First-principles data

Formula, Symmetry, System, measured, Functional, Remark, Result
trigonal Ti3S5Se, "P3m1, #156", -, -, r2SCAN+rVV10, doubtful: the gap is so narrow that the bands may be crossed or inverted, calculated VBM–CBM gap 0.03 eV
rhombohedral BaAl2As2, "R-3m, #166", -, -, DFT-PBEsol, -, cell volume per atom 25.9 Å^3/atom
trigonal ordered Ga0.5Al1.5NP, "P3m1, #156", +3% biaxial strain parallel to (0001), -, DFT-r2SCAN, -, elastic strain energy 18.10 meV per atom; average in-plane stress (tensile positive) 5.961 GPa
rhombohedral La2Rh, "R-3m, #166", -, -, vdW-DF-C09, -, cell volume per atom 29.2 Å^3/atom
trigonal Na2SnAs2, "P-3m1, #164", -, -, DFT-r2SCAN, -, calculated VBM–CBM gap 0.00 eV
tetragonal ordered Cs0.5Rb0.5CaAs0.5Sb0.5, "P4mm, #99", -, -, DFT (LDA), without LO-TO splitting, maximum zone-center phonon frequency (no LO-TO splitting) 218 cm⁻¹
alpha-Bi2O3, P21/c, -, "refractive index = 2.42 (α (bismite), at 589 nm)", DFT-r2SCAN, -, "average ε_∞ 5.918; n_avg (long-wavelength limit, mean over directions) 2.433"
tetragonal NaAgZnSiTe4, "I-4, #82", -, -, DFT-r2SCAN, -, Γ-point frequency of the computational cell's topmost phonon branch 347.5 cm⁻¹